In<sub>3</sub>BiSSeTe<sub>4</sub> (space group Cm) by r2SCAN meta-GGA (remark: doubtful: it includes the strain energy of another functional's geometry) → mixing enthalpy with respect to Cm In<sub>4</sub>SSeTe<sub>4</sub> and Cm Bi<sub>4</sub>SSeTe<sub>4</sub> 4.235 meV per atom